DFT results

Q: What does transition-state theory on r2SCAN+rVV10 give for dicarbonyl(cyclopentadienyl)cobalt adsorbed on a full inhibitor layer of aniline (bound by aniline → C6H6N* + ½ H2; 1.9 per nm²), less one molecule per cell, on clean Ru(0001) (A = 1.57 nm² per cell) (remark: not checked against measurements; with estimated vibrations)?
A: The Arrhenius Ea for molecular desorption at 250 °C is 3.97 eV, the base-10 logarithm of the Arrhenius A factor for non-dissociative desorption in s⁻¹ at 250 °C is 18.6, the log10(k_des/s⁻¹) for molecular desorption at 150 °C is -28.7, the log10(k_des/s⁻¹) for molecular desorption at 250 °C is -19.6 and the log10(k_des/s⁻¹) for molecular desorption at 350 °C is -13.5.

Task: estimate the transition-state theory on rev-vdW-DF2//r2SCAN+rVV10 result for AlCl3 adsorbed on a full inhibitor layer of butanethiol (bound by BuSH → C4H9* + S* + ½ H2; 2.7 per nm²), less one molecule per cell, on clean W(110) (A = 1.48 nm² per cell) (remark: not checked against measurements; with estimated vibrations).
Answer: Arrhenius Ea for molecular desorption at 250 °C 2.23 eV, log10(k_des/s⁻¹) for molecular desorption at 150 °C -9.9, log10(k_des/s⁻¹) for molecular desorption at 250 °C -4.8 and log10(k_des/s⁻¹) for molecular desorption at 350 °C -1.3